Simulation summary

amorphous InGaZnO4 (cooled at 3 K/ps), Ga atom (with a share of the trapped electrons; neighbours O at 1.88, 1.90, 1.98 and 2.01 Å; nearest metal In at 2.62 Å; 4.37 Å from the defect) at interstitial H (charge -1; as a hydroxyl; nearest metals Ga at 2.2 Å, In at 2.5 Å, Zn at 2.6 Å, Ga at 2.7 Å and Ga at 2.8 Å) / HSE06 on r²SCAN geometries (remark: such values missed their lab check; a learned potential made the glass; it may ionize in a larger cell; metals trap two of the electrons, and in HSE06 such forms are almost never as stable as charge +1; includes a lasting rearrangement of the glass; the sign means little, as η is near 1) / ⁷¹Ga quadrupolar coupling constant C_Q 7.9 MHz / asymmetry parameter of the nuclear quadrupole interaction 0.94